Crystal  Symmetry  Functional  Calculated band-gap energy [eV]
ZnCaLi2Rb2Se4  No. 21  hybrid DFT (HSE06)  3.06